1. amorphous In-Ga-O with In:Ga = 3:1, H atom (of a hydroxyl; nearest O at 0.970 and 2.29 Å; its O has In at 2.21 Å (which has 5 O), In at 2.24 Å (6 O), In at 2.25 Å (6 O)) at an O vacancy holding two H (charge +2; as one H on metal and a hydroxyl; the missing O was bonded to 3 In and 1 Ga; nearest metals In at 2.1 Å, Ga at 2.2 Å, In at 2.2 Å, In at 2.5 Å and In at 3.4 Å): LAK on r²SCAN geometries (remark: such values missed their lab check, which had only other elements; a learned potential made the glass) quadrupole coupling C_Q of ²H 0.290 MHz, field-gradient asymmetry η 0.03
2. amorphous Ga2O3, H atom (neighbours Ga at 1.64 Å (which has 4 O), Ga at 1.81 Å (4 O); nearest O at 2.35 and 2.36 Å) at an O vacancy with one H 2.6 Å away (charge -1; as H on metal; the missing O was bonded to 4 Ga; the metals nearest to the vacant site are Ga at 1.5 Å, Ga at 1.8 Å, Ga at 2.3 Å, Ga at 2.3 Å and Ga at 3.3 Å): r²SCAN (remark: such values missed their lab check, which had only other elements; a learned potential made the glass; metals trap two of the electrons) quadrupole coupling C_Q of ²H 0.055 MHz, field-gradient asymmetry η 0.79
3. amorphous indium gallium zinc oxide with an atomic ratio of In:Ga:Zn = 1:1:2, H atom (neighbours Zn at 1.58 Å (which has 3 O), Ga at 1.72 Å (4 O); nearest O at 2.54 and 2.57 Å) at an O vacancy holding one H (charge -1; as H on metal; the missing O was bonded to 1 In, 1 Ga and 2 Zn; nearest metals In at 1.7 Å, Zn at 2.1 Å, Zn at 2.2 Å, Ga at 2.6 Å and Ga at 3.5 Å): LAK on r²SCAN geometries (remark: such values missed their lab check, which had only other elements; a learned potential made the glass; metals trap two of the electrons, and in HSE06 such forms are almost never as stable as charge +1) quadrupole coupling C_Q of ²H 0.101 MHz, field-gradient asymmetry η 0.15
4. amorphous In-Ga-O with In:Ga = 1:2, H atom (of a hydroxyl; nearest O at 0.979 and 2.14 Å; its O has Ga at 1.90 Å (which has 4 O), Ga at 1.94 Å (4 O)) at interstitial H (charge +1; as a hydroxyl; nearest metals Ga at 2.4 Å, Ga at 2.4 Å, Ga at 3.0 Å, Ga at 3.1 Å and In at 3.4 Å): HSE06 on r²SCAN geometries (remark: such values missed their lab check, which had only other elements; a learned potential made the glass) quadrupole coupling C_Q of ²H 0.255 MHz, field-gradient asymmetry η 0.13
5. amorphous In-Zn-O with In:Zn = 1:2, H atom (of a hydroxyl; nearest O at 0.968 and 2.38 Å; its O has In at 2.22 Å (which has 6 O), In at 2.23 Å (6 O)) at interstitial H (charge -1; as a hydroxyl; nearest metals In at 2.5 Å, In at 2.6 Å, In at 2.8 Å, In at 2.9 Å and In at 3.3 Å): r²SCAN (remark: such values missed their lab check, which had only other elements; a learned potential made the glass; metals trap two of the electrons, and in HSE06 such forms are almost never as stable as charge +1; includes a lasting rearrangement of the glass) quadrupole coupling C_Q of ²H 0.303 MHz, field-gradient asymmetry η 0.00
6. amorphous indium gallium zinc oxide with an atomic ratio of In:Ga:Zn = 4:1:1, H atom (of a hydroxyl; nearest O at 0.970 and 2.46 Å; its O has Ga at 1.91 Å (which has 4 O), In at 2.28 Å (5 O), In at 2.61 Å (6 O)) at interstitial H (charge -1; as a hydroxyl; nearest metals Ga at 2.4 Å, In at 2.7 Å, In at 2.7 Å, In at 2.9 Å and In at 3.1 Å): LAK on r²SCAN geometries (remark: such values missed their lab check, which had only other elements; a learned potential made the glass; metals trap two of the electrons, and in HSE06 such forms are almost never as stable as charge +1; includes a lasting rearrangement of the glass) quadrupole coupling C_Q of ²H 0.293 MHz, field-gradient asymmetry η 0.05
7. amorphous indium gallium zinc oxide with an atomic ratio of In:Ga:Zn = 3:1:1, H atom (neighbours Zn at 1.62 Å (which has 3 O), In at 2.00 Å (5 O); nearest O at 2.52 and 2.53 Å) at an O vacancy with one H 3.9 Å away (charge -1; as H on metal; the missing O was bonded to 2 In and 1 Zn; the metals nearest to the vacant site are Ga at 1.1 Å, Zn at 1.8 Å, Zn at 2.0 Å, In at 3.3 Å and Zn at 3.4 Å): HSE06 on r²SCAN geometries (remark: such values missed their lab check, which had only other elements; a learned potential made the glass; it may ionize in a larger cell; metals trap two of the electrons, and in HSE06 such forms are almost never as stable as charge +1) quadrupole coupling C_Q of ²H 0.057 MHz, field-gradient asymmetry η 0.40
8. amorphous Ga-Zn-O with Ga:Zn = 1:1, H atom (of a hydroxyl; nearest O at 0.970 and 2.19 Å; its O has Zn at 1.89 Å (which has 4 O), Zn at 1.98 Å (4 O)) at interstitial H (charge -1; as a hydroxyl; nearest metals Zn at 2.4 Å, Zn at 2.4 Å, Zn at 2.6 Å, Zn at 2.7 Å and Zn at 3.2 Å): HSE06 on r²SCAN geometries (remark: such values missed their lab check, which had only other elements; a learned potential made the glass; metals trap two of the electrons; includes a lasting rearrangement of the glass) quadrupole coupling C_Q of ²H 0.288 MHz, field-gradient asymmetry η 0.04
9. amorphous In-Zn-O with In:Zn = 1:5, H atom (of a hydroxyl; nearest O at 0.999 and 1.71 Å; its O has Zn at 2.01 Å (which has 4 O), Zn at 2.06 Å (4 O), In at 2.17 Å (5 O)) at an O vacancy holding two H (charge +2; as one H on metal and a hydroxyl; the missing O was bonded to 4 Zn; nearest metals Zn at 1.9 Å, Zn at 2.0 Å, Zn at 2.2 Å, Zn at 2.4 Å and Zn at 2.7 Å): LAK on r²SCAN geometries (remark: such values missed their lab check, which had only other elements; a learned potential made the glass) quadrupole coupling C_Q of ²H 0.194 MHz, field-gradient asymmetry η 0.04
10. amorphous indium gallium zinc oxide with an atomic ratio of In:Ga:Zn = 2:1:2, H atom (of a hydroxyl; nearest O at 0.998 and 1.61 Å; its O has Zn at 2.07 Å (which has 4 O), In at 2.13 Å (6 O), In at 2.19 Å (5 O)) at interstitial H (charge +1; as a hydroxyl; nearest metals Zn at 2.4 Å, Zn at 2.4 Å, In at 2.5 Å, In at 2.6 Å and Ga at 2.7 Å): LAK on r²SCAN geometries (remark: such values missed their lab check, which had only other elements; a learned potential made the glass) quadrupole coupling C_Q of ²H 0.188 MHz, field-gradient asymmetry η 0.05
11. amorphous In-Ga-O with In:Ga = 2:1, H atom (of a hydroxyl; nearest O at 0.992 and 1.80 Å; its O has In at 2.09 Å (which has 5 O), In at 2.14 Å (6 O), In at 2.55 Å (6 O)) at interstitial H (charge +1; as a hydroxyl; nearest metals In at 2.5 Å, In at 2.5 Å, In at 2.8 Å, In at 3.0 Å and In at 3.1 Å): HSE06 on r²SCAN geometries (remark: such values missed their lab check, which had only other elements; a learned potential made the glass) quadrupole coupling C_Q of ²H 0.217 MHz, field-gradient asymmetry η 0.08
12. amorphous In-Ga-Zn oxide (In:Ga:Zn = 1:3:6), H atom (neighbours Zn at 1.63 Å (which has 3 O), Zn at 1.72 Å (3 O); nearest O at 2.50 and 2.62 Å) at interstitial H (charge -1; as H on metal; nearest metals Zn at 1.6 Å, Zn at 1.7 Å, Zn at 2.8 Å, Zn at 2.8 Å and Ga at 2.9 Å): r²SCAN (remark: such values missed their lab check, which had only other elements; a learned potential made the glass; usually not the lowest form at this charge; includes a lasting rearrangement of the glass) quadrupole coupling C_Q of ²H 0.055 MHz, field-gradient asymmetry η 0.59
13. amorphous indium gallium zinc oxide with an atomic ratio of In:Ga:Zn = 10:1:1, H atom (neighbours In at 1.74 Å (which has 4 O), In at 1.96 Å (6 O); nearest O at 2.51 and 2.53 Å) at interstitial H (charge -1; as H on metal; nearest metals In at 1.7 Å, In at 2.0 Å, In at 3.1 Å, In at 3.5 Å and Ga at 3.7 Å): LAK on r²SCAN geometries (remark: such values missed their lab check, which had only other elements; a learned potential made the glass; usually not the lowest form at this charge) quadrupole coupling C_Q of ²H 0.089 MHz, field-gradient asymmetry η 0.10
14. amorphous In-Zn oxide (In:Zn = 5:1), H atom (of a hydroxyl; nearest O at 0.978 and 1.84 Å; its O has In at 2.09 Å (which has 5 O), In at 2.16 Å (6 O)) at an O vacancy holding two H (charge +2; as one H on metal and a hydroxyl; the missing O was bonded to 2 In and 1 Zn; nearest metals Zn at 1.8 Å, In at 2.2 Å, In at 2.5 Å, In at 3.4 Å and In at 3.4 Å): LAK on r²SCAN geometries (remark: such values missed their lab check, which had only other elements; a learned potential made the glass) quadrupole coupling C_Q of ²H 0.252 MHz, field-gradient asymmetry η 0.07
15. amorphous Ga-Zn-O with Ga:Zn = 5:1, H atom (of a hydroxyl; nearest O at 0.988 and 1.72 Å; its O has Ga at 1.92 Å (which has 5 O), Ga at 1.94 Å (4 O)) at an O vacancy holding two H (charge +2; as one H on metal and a hydroxyl; the missing O was bonded to 3 Ga; nearest metals Ga at 1.9 Å, Ga at 2.0 Å, Ga at 2.1 Å, Zn at 3.0 Å and Ga at 3.1 Å): LAK on r²SCAN geometries (remark: such values missed their lab check, which had only other elements; a learned potential made the glass) quadrupole coupling C_Q of ²H 0.219 MHz, field-gradient asymmetry η 0.11
16. amorphous In-Zn-O with In:Zn = 1:3, H atom (neighbours Zn at 1.59 Å (which has 3 O), Zn at 1.72 Å (3 O); nearest O at 2.42 and 2.46 Å) at interstitial H (charge -1; as H on metal; nearest metals Zn at 1.6 Å, Zn at 1.7 Å, In at 3.0 Å, Zn at 3.0 Å and In at 3.1 Å): r²SCAN (remark: such values missed their lab check, which had only other elements; a learned potential made the glass; the structure isn't a minimum in HSE06; usually not the lowest form at this charge; the sign means little, as η is near 1) quadrupole coupling C_Q of ²H 0.048 MHz, field-gradient asymmetry η 0.93